{"compound": "Mn2Rh4AlSi (manganese rhodium aluminum silicide)", "space_group": "#123", "method": "DFT-PBEsol", "energy of mixing from MnRh2Al and MnRh2Si in the Fm-3m structure [meV/atom]": -28.57}
{"compound": "Ru2PtAl3", "system": "(101) film, about 11 Å thick ({310} on the underlying cubic axes), with Si for the outermost Al", "method": "DFT-PBEsol", "density of states within about 0.2 eV of the Fermi level [states/eV per atom]": 0.530}
{"compound": "beta-RbCrCl3", "space_group": "C2/m", "system": "(100) surface, 6.0 Å film", "method": "DFT-r2SCAN", "remark": "not the ground state", "ionization energy [eV]": 3.76}
{"compound": "Ge9C(100)", "space_group": "#44", "system": "film thickness 5.8 Å", "method": "DFT-HSE06", "remark": "doubtful: it includes the strain energy of another functional's geometry", "surface energy [J/m2]": 1.02}
{"compound": "Ni8Te (nickel telluride)", "space_group": "#139", "system": "(001) surface, film thickness 7.2 Å", "method": "DFT-r2SCAN", "net moment [μB/atom]": 0.53}
{"compound": "Ba2SrSnO (barium strontium tin oxide)", "space_group": "#123", "method": "DFT-PBEsol", "shear modulus (Hill average) [GPa]": 29.88, "Young's modulus (Hill average) [GPa]": 72.83, "highest zone-centre vibration of the computed cell [cm⁻¹]": 214.0, "Poisson's ratio (Hill average)": 0.219, "longitudinal speed of sound in a polycrystal [km/s]": 3.890, "transverse speed of sound in a polycrystal [km/s]": 2.334}
{"compound": "NiCu2Al2", "system": "(0001) film, about 10 Å thick (on the ordered crystal's own axes), with In for the outermost Al", "method": "HSE12s", "work function [eV]": 3.64}
{"compound": "Au6Ag5Cu", "space_group": "Immm", "system": "(001) surface, 18.2 Å film", "method": "DFT-PBEsol", "surface energy [J/m2]": 1.16}